Task: estimate the r²SCAN result for CoRhZr4 in No. 97.
Answer: normalized volume derivative of the magnetic moment, (V/M)(dM/dV) 2.85 and bulk modulus 114 GPa

Q: What does r2SCAN+U give for Al2NiO4 in No. 8?
A: The electron effective mass me* along the b direction is 6.3 mₑ.

Q: What does r²SCAN give for HgBeS2 in I-42d?
A: The pressure coefficient of the band gap dE_g/dP is 35.6 meV/GPa, the calculated derivative of the band gap with respect to ln V is -2.71 eV, the calculated dE_g^dir/d ln V is -2.71 eV and the bulk modulus is 76.1 GPa.

Q: What does r²SCAN give for BS2Sc4Se in No. 119?
A: The ΔHf is -1.65 eV/atom.

Task: estimate the r2SCAN+rVV10 result for Sb4SeTe2 in No. 166.
Answer: optical reflectivity R at 450 nm 68 %, optical reflectivity R at 550 nm 67 %, optical reflectivity R at 633 nm 64 % and optical reflectivity R at 650 nm 64 %

Task: estimate the r2SCAN+U result for Cu3F12LaTl2 in No. 2.
Answer: distance between the nearest copper and fluorine atoms 1.89 Å, distance between the nearest lanthanum and fluorine atoms 2.50 Å and distance between the nearest thallium and fluorine atoms 2.57 Å

Q: What does r2SCAN+U give for Br6NpSnTl in No. 163?
A: The number of electrons in occupied 5s states per Sn atom is 2.0, the barycentre of the filled part of the Sn 5s band referenced to the valence band edge Ev is -5.20 eV, the number of electrons in occupied 5p states per Sn atom is 1.4, the number of electrons in occupied 4p states per Br atom is 5.3 and the barycentre of the filled part of the Br 4p band referenced to the valence band edge Ev is -2.52 eV.

Q: What does r²SCAN give for AlPt2SrTi in No. 119?
A: The shear modulus is 30.7 GPa, the Young's modulus is 84.0 GPa, the lateral contraction ratio ν is 0.37, the ρ is 9.07 g cm⁻³, the bulk modulus is 105 GPa and the universal elastic anisotropy (AU) is 0.47.

Task: estimate the r²SCAN result for CrLa3N5 in No. 140.
Answer: pressure coefficient of the band gap dE_g/dP -10.8 meV/GPa, calculated derivative of the band gap with respect to ln V 1.51 eV, calculated dE_g^dir/d ln V 1.89 eV and bulk modulus 140 GPa

Task: estimate the r2SCAN+rVV10 shifted to the HSE06 gap result for CsHo2Ag3Te5 in Cmcm.
Answer: long-wavelength refractive index 2.88, electronic contribution to the dielectric constant 8.28, index of refraction at 589 nm 3.49, zero-frequency electronic birefringence Δn(0) 0.150, optical birefringence at 589 nm 0.217 and direct absorption edge (α = 1 μm⁻¹) 2.11 eV

Q: What does r2SCAN+rVV10 give for CaAgSb in P63/mmc?
A: The number of electrons in occupied 4d states per Ag atom is 9.9, the centre of gravity of the occupied Ag 4d states with respect to the Fermi energy is -5.74 eV, the number of electrons in occupied 5s states per Sb atom is 1.7, the centre of gravity of the occupied Sb 5s states with respect to the Fermi energy is -10.15 eV, the number of electrons in occupied 5p states per Sb atom is 4.7 and the centre of gravity of the occupied Sb 5p states with respect to the Fermi energy is -3.02 eV.

Q: What does r²SCAN give for SSe2Zr2 in No. 71?
A: The ε2^inter(0.5 eV) is 16, the ε2^inter(0.75 eV) is 4.7, the ε2^inter(1 eV) is 3.7, the ε2^inter(1.25 eV) is 3.2, the ε2^inter(1.5 eV) is 3.5 and the ε2^inter(2 eV) is 6.4.

Task: estimate the r²SCAN result for P4Rb2Zn5 in No. 63.
Answer: E_hull 7 meV per atom, crystal binding energy relative to isolated atoms 2.48 eV/atom and ρ 4.67 g cm⁻³

Q: What does r2SCAN shifted to the HSE06 gap give for LiYMo2O8 in P-1?
A: The n (λ = 589 nm, E at 28° to b) is 2.10, the refractive index at 589 nm in a direction 37° from the a axis is 2.12 and the refractive index at 589 nm at 45° to the c axis is 2.12.

Task: estimate the r²SCAN result for Au3BiSb in No. 2.
Answer: Fermi-level DOS projected onto Au 5d orbitals (per eV per Au atom) 0.095, Fermi-level DOS projected onto Bi 6s orbitals (per eV per Bi atom) 0.018, Fermi-level DOS projected onto Bi 6p orbitals (per eV per Bi atom) 0.53, Fermi-level DOS projected onto Sb 5s orbitals (per eV per Sb atom) 0.043 and Fermi-level DOS projected onto Sb 5p orbitals (per eV per Sb atom) 0.50

Q: What does r²SCAN give for C3Ta4 in No. 12?
A: The B0 is 292 GPa.